Task: estimate the r²SCAN result for HfCo2Al5 [I4/mmm] (remark: the magnetic order is undecided).
Answer: net moment 0.1 μB per atom

Q: What does r²SCAN give for RhZn16Sn15As24N8 [P1]?
A: The net moment is 0.0 μB per atom.

Task: estimate the r²SCAN result for K2Sn(SeO4)2 [R-3m].
Answer: net moment 0.0 μB per atom

Q: What does r²SCAN give for LiPd3Si2 [P21/m]?
A: The net moment is 0.0 μB per atom.

Task: estimate the rev-vdW-DF2 result for PbSi23Se48 [C2].
Answer: net moment 0.0 μB per atom

Task: estimate the r2SCAN+rVV10 result for Ag16Zn8FeSn7Te8S24 [Cm] (remark: the magnetic order is undecided).
Answer: net moment 0.1 μB per atom

Q: What does r²SCAN give for Tb3InC [Pm-3m] (remark: 4f moments left out)?
A: The net moment is 0.0 μB per atom.

Task: estimate the r²SCAN result for Al35SiAs36 [P-3m1].
Answer: net moment 0.0 μB per atom